* Mo₂Si (P4/nmm): PBEsol net magnetic moment 0.00 μB per atom
* Ti₂HfO₆ (P321): r2SCAN+rVV10 formation energy -3.52 eV per atom
* GeSi3C4 (P63mc), (20-23) surface: r2SCAN+rVV10 (remark: may be polar) surface energy 3.62 J/m²
* IrAlLa₂O₆ (P2₁/c), neutral vacancy on the O sublattice (V(O)), O-rich: r²SCAN formation energy 4.27 eV
* AlYTe₃ (Cmc2₁): HSE06+D3 volume 32.2 Å³ per atom
* NaAl2SnP3 (R3m), (11-20) surface: r2SCAN+rVV10 ionization potential 4.74 eV
* SnAuTa₃C₂ (P2/m): PBEsol net magnetic moment 0.00 μB per atom
* HfScLaSrO₆ (Pc): r²SCAN formation energy -3.73 eV per atom
* Hf₁₄Li₇N₁₈ (C2/m): r²SCAN formation energy -1.56 eV per atom
* ZnCuLiTe₂ (Cm): r²SCAN formation energy -0.52 eV per atom
* B-β cesium tin iodide, (001) surface: r2SCAN+rVV10 surface energy 0.20 J/m²
* sodium bismuth sulfide (P2/c), neutral vacancy on the Bi sublattice (V(Bi)), Bi-rich: r2SCAN+rVV10 formation energy 3.49 eV